With rev-vdW-DF2, we obtain for the reaction W(CH2)* → W* + CH2* on W(110) a W-C bond length in the transition state (breaking bond) of 3.13 angstrom, a magnitude of the imaginary frequency at the transition state in the rigid-slab approximation of 121 cm^-1, a net charge on the adsorbate at the saddle point (Bader partitioning) of -0.97 e and a ΔE_ZPE‡ for the forward reaction of -0.02 eV.

Calculations on the band of the bend of OH bonded to Si (mixed with the Si-O stretch of OH bonded to Si; 2 modes per cell) at the reacting site before the step O-HfCl3* + NH3 → O-HfCl2(NH2)* + HCl (earlier: HfCl4 binds at O-H and loses Cl as HCl) on α-cristobalite SiO₂(101) surface with 4.9 single silanol groups per nm² (in-plane cell area of 1.6 nm²) with r2SCAN+rVV10 yield a share of the assigned vibration in the band of 75 %.

With r2SCAN on r2SCAN+rVV10 geometries, we obtain for a free-standing (11-20) film of 6 cation layers cut from α (corundum, R-3c) Al2O3 (indexed on a 4.8 × 4.8 × 13.0 Å cell, at +2% biaxial strain, bare) (remark: not checked against measurements) a specific surface energy (mean of both faces, relative to the equally strained crystal) of 2.3 J/m², an energy relative to the bulk α (corundum, R-3c) phase without strain of 459.6 meV per cation, an energy of the equally strained crystal that it was cut from relative to the bulk α (corundum, R-3c) phase without strain of 23.6 meV per cation and an unsigned vacuum potential jump ΔV_vac between opposite faces of 0.00 eV.

Calculations on the reaction Hf(MeCp)2Me2 → Hf(MeCp)2Me* + Me* (Hf(MeCp)2Me2 = dimethylbis(methylcyclopentadienyl)hafnium) on amorphous TiO2 with 4.1 OH per nm² (1.46 nm² cell) with optB88-vdW//r2SCAN+rVV10 (remark: not checked against measurements; one patch of a glass that a learned potential made; the path runs on past a lower product) yield an E(adsorbed products) − E(separated reactants) of -1.22 eV.